Calculated properties

Fr3OI (P63/mmc), (10-10) surface plane, 7.0 Å film; HSE06 (remark: doubtful: it includes the strain energy of another functional's geometry); surface energy 0.06 J/m2
β-NaFeO2-type zinc germanium dinitride, (010) surface plane, 6.4 Å film; LAK (remark: doubtful: it includes the strain energy of another functional's geometry); surface energy 1.84 J/m2
Mo2Ru5 (R-3m), (11-20) surface plane, 5.4 Å film; PET-OMat-S (machine-learned potential); surface energy 2.51 J/m2
CaLa2Ag6 (P6/mmm), (10-10) surface plane, 7.1 Å film; PET-OMat-S (machine-learned potential); surface energy 0.81 J/m2
Ti2V2Ir (I4/mmm), (110) surface plane, 4.3 Å film; SevenNet-l3i5 (machine-learned potential); surface energy 1.77 J/m2
HfTi2O (Cmmm), (100) surface plane, 6.9 Å film; PBEsol; surface energy 2.08 J/m2
FePt2Au (R-3m), (11-20) surface plane, 5.5 Å film; HSE12s (remark: doubtful: it includes the strain energy of another functional's geometry); surface energy 1.48 J/m2
AuAl (Pnma), (100) surface, 12.4 Å film; SevenNet-0 (machine-learned potential); surface energy 0.81 J/m2
MgHgI2 (R-3m), (11-20) surface plane, 8.2 Å film; LDA (remark: doubtful: it includes the strain energy of another functional's geometry); surface energy 0.17 J/m2
Sr2CaAg3 (P-3m1), (10-10) surface plane, 13.9 Å film; SOGGA (remark: doubtful: it includes the strain energy of another functional's geometry); surface energy 0.69 J/m2
Nb5V (C2/m), (110) surface plane, 6.1 Å film; PBEsol; surface energy 2.68 J/m2
VWGe4 (P4/mmm), (110) surface plane, 9.3 Å film; SevenNet-l3i5 (machine-learned potential); surface energy 0.94 J/m2